Calculated properties

BiOS (space group P2)
functional: r²SCAN+rVV10
heat of formation: -1.0 eV per atom

ZnSiO2 (space group P-3)
functional: r2SCAN
heat of formation: -2.2 eV per atom

Na2MnAlH6 (space group Fm-3m)
functional: r2SCAN
heat of formation: 0.0 eV per atom

SrBi2MgSe5 (space group Pnma), no spin
functional: r2SCAN
heat of formation: -1.1 eV per atom

LaBiSnS5 (space group Pbam)
functional: r²SCAN+rVV10
heat of formation: -1.1 eV per atom

Sr3MgAs2F4 (space group R3m)
functional: r²SCAN+rVV10
heat of formation: -2.9 eV per atom

ScGa4N5 (space group Pmn2_1)
functional: r2SCAN
heat of formation: -0.9 eV per atom

ferric oxide (space group P-6m2)
functional: HSE06
heat of formation: -1.6 eV per atom
observed: Fe2O3 (hematite, R-3c): formation enthalpy = -822.54 kJ/mol, or -1.705 eV/atom (298 K)

IrMo3Te5 (space group Pmc2_1)
functional: r²SCAN+rVV10
heat of formation: -0.2 eV per atom

BiGeS4 (space group P-1)
functional: r²SCAN+rVV10
heat of formation: -0.3 eV per atom

YCoB2O6 (space group P2_12_12_1)
functional: r²SCAN+U
heat of formation: -2.7 eV per atom

SrW2Ni (space group P2_1/m)
functional: r2SCAN
heat of formation: 0.1 eV per atom